First-principles data

- BiCsNaTl (space group #160), neutral native Tl interstitial (Tl_i), 32-atom supercell: HSEsol calculated largest gap near EF 0.641 eV, calculated electronic gap between occupied and empty levels 0.000 eV, max. atomic spin moment ms 0.107 Bohr magnetons
- OZn (11-20) surface (space group #160), d_slab = 4.8 Å: HSE06 surface energy σ 1.05 J m⁻²
- ClSbTe, neutral Te-on-Cl antisite defect (TeCl) in a sheet, 36-atom supercell: LDA (remark: doubtful: the moment doesn't fit the electron count, so bands are partly filled on this k-mesh) total spin magnetic moment of the cell 0.871 Bohr magnetons, max. atomic spin moment ms 0.304 Bohr magnetons
- Bi2S4Sr (space group #166), Sn dopant on a Bi site (SnBi), 1-in-8 replacement: rVV10 total spin magnetic moment of the cell 1 Bohr magnetons, max. atomic spin moment ms 0.177 Bohr magnetons